| Formula | Symmetry | Case | Theory | Remark | Result |
|---|---|---|---|---|---|
| CaMnF6 | C2/m, No. 12 | (100) surface plane, 7.8 Å film | DFT-HSE06 | - | ionization potential 10.81 eV |
| YIr2GaSi | P4/nmm | Lu substituting for Y, 1 in 8 | BEEF-vdW | doubtful: it includes the strain energy of another functional's geometry | substitution energy 0.19 eV |